formula  symmetry  method  result
Ca2MgPd3Ge4  P-4m2  r²SCAN  electrons per atom (filled shells, Pd 4d) 9.3; band centre from the Fermi level (filled shells, Pd 4d) -3.56 eV; electrons per atom (filled shells, Ge 4s) 1.6; band centre from the Fermi level (filled shells, Ge 4s) -8.56 eV; electrons per atom (filled shells, Ge 4p) 3.2; band centre from the Fermi level (filled shells, Ge 4p) -2.81 eV
C15 LuIr2  -  r²SCAN  interband ε2 (3 eV) 14; interband ε2 (5 eV) 7.1
CaScNi2P2  P-3m1  r²SCAN  colour CIELAB (L*) 71; colour CIELAB (a*) -6; colour CIELAB (b*) 4; colour CIELAB (C*) 7
CdPdNpO6  P-31c  r2SCAN shifted to the HSE06 gap  refractive index at long wavelengths 2.46; electronic permittivity 6.04; refractive index at 589 nm 2.63; birefringence at long wavelengths 0.292; birefringence at 589 nm 0.355; Abbe number 8.7
MnPt2Cu  P4/mmm  r²SCAN  plasma frequency 5.52 eV; rms Fermi velocity 6.73 ×10⁵ m/s; resistivity times mean free path 11.7 ×10⁻¹⁶ Ω m²; lowest plasma frequency 5.50 eV; highest plasma frequency 5.53 eV; resistivity times mean free path along best axis 11.7 ×10⁻¹⁶ Ω m²
SrAu3Zn2  P6/mmm  r²SCAN  nearest neighbours (Au–Zn) 2.64 Å; nearest neighbours (Sr–Zn) 3.39 Å
Ca4RuO6  R-3c  r²SCAN  elastic constant (C11) 176 GPa; elastic constant (C12) 84.0 GPa; elastic constant (C13) 72.4 GPa; elastic constant (C33) 278 GPa; elastic constant (C44) 66.4 GPa; elastic constant (C14) 10.5 GPa
Ba2Ir2In3  C2/m  r²SCAN  energy of formation -0.44 eV/atom
Ba2RhPt3Sb4  P-4m2  r²SCAN  states at the Fermi level per eV per atom of its element (Ba 5d) 0.49; states at the Fermi level per eV per atom of its element (Rh 4d) 1.05; states at the Fermi level per eV per atom of its element (Pt 5d) 0.38; states at the Fermi level per eV per atom of its element (Sb 5s) 0.077; states at the Fermi level per eV per atom of its element (Sb 5p) 0.47
LaRh6P4  P-6m2  r²SCAN  permittivity at 633 nm (ε1) 12; permittivity at 633 nm (ε2) 20
Mg3Pd4  R-3  r²SCAN  unscreened plasma energy of free electrons 4.76 eV; least unscreened plasma energy over polarisations 4.20 eV; lowest plasmon 14.08 eV; plasmonic quality −ε1/ε2 at 633 nm 0.73; sunlight absorbed by an opaque piece 31 %; daylight through a 10 nm film 34 %
Cd2OS  Cmc21  r²SCAN  hole mass (along a) 0.29 m_e; hole mass (along b) 3.2 m_e; hole mass (along c) 11 m_e